Nb2SnC MAX phase (space group P63/mmc), (10-10) surface, ending in Sn (out of Nb2Sn) over 2 Nb (out of Nb2Sn) and 2 C by r2SCAN -> surface energy 1.6 J m-2